First-principles data

| Formula | Symmetry | Method | Highest spin moment of any atom [μ_B] |
|---|---|---|---|
| orthorhombic Cr2Fe3InO9 | #63 | PBE+U | 4.240 |